Computed values

| Compound | Symmetry | System | Method | Remark | Magnetic moment per atom [Bohr magnetons per atom] |
|---|---|---|---|---|---|
| L21 HoAu$_2$In | - | (1 1 0) face, film thickness 4.9 Å | WC | doubtful: the run may have ended in a false, metastable or unconverged electronic or spin state | 0.87 |
| CrTiSiN | R3m, rhombohedral | (11-20) face, film thickness 7.2 Å | r2SCAN | - | 0.70 |
| NdRhSi3 | I4mm | - | PBEsol+U | - | 0.61 |
| Mn$_5$Te$_4$ | I4/m, tetragonal | - | OFR2 | - | 1.00 |
| MnTa2F12 | P-1 | sheet, 2 layers | LDA | - | 0.33 |
| VSnSe$_4$ | C2/m, monoclinic | 2D sheet, number of layers: 1 | HSE06+D3(BJ) | - | 0.20 |
| CrAu$_8$Ag$_2$ | P-1, triclinic | - | PBEsol | not the ground state | 0.35 |
| MnGe$_4$Se$_5$ | I4, tetragonal | - | PBEsol | - | 0.50 |
| BaSr$_2$FeO$_5$ | - | (010) slab, thickness ≈ 12 Å, indices referred to the ordered cell, Se substituted for the outermost O | HSE12 | - | 0.56 |
| Mn2Co2SiGe | Pmn21 | - | PBEsol | - | 1.15 |
| CrFe5Al4 | P4/mmm | (101) surface, 11.0 Å film | PBEsol | doubtful | 0.38 |
| CsFeGaF$_6$ | P312, trigonal | - | HISS | - | 0.44 |
| Mo$_2$VSe$_5$Te | Cm, monoclinic | - | rev-vdW-DF2 | - | 0.06 |
| Ir$_5$CoAl$_4$ | P4/mmm, tetragonal | (1 1 0) face, film thickness 6.3 Å | PBEsol | - | 0.27 |
| Ho2O3 | P-3m1 | (11-20) surface, 5.4 Å film | PBEsol | not the ground state | 1.60 |
| MnAuAg | I4mm, tetragonal | (1 0 0) face, film thickness 8.3 Å | HSEsol | - | 1.54 |
| YbCr$_2$Si$_2$ | I4/mmm, tetragonal | - | PBEsol | - | 0.08 |
| CsCrVCl$_6$ | P312, trigonal | (11-20) face, film thickness 12.4 Å | BEEF-vdW | - | 0.67 |
| MnAu2Zn | - | (110) film, about 9 Å thick, with Pt for the outermost Au | r2SCAN | - | 1.14 |
| VIr$_2$Te$_6$ | C2/m, monoclinic | - | HSE06 | - | 0.26 |
| Ir$_6$NiGa$_5$ | - | (001) slab, approximately 13 Å thick, {110} in cubic notation, with indium replacing the outermost gallium | r2SCAN | - | 0.15 |
| Rb2MnI6 | Fm-3m | - | r2SCAN | - | 0.33 |
| Ru$_4$Co | - | (0001) slab, approximately 11 Å thick, {111} in cubic notation, with iron replacing the outermost ruthenium | HSE06 | doubtful | 2.24 |
| Co$_3$In$_2$O$_8$ | C2/m, monoclinic | - | OFR2 | - | 0.08 |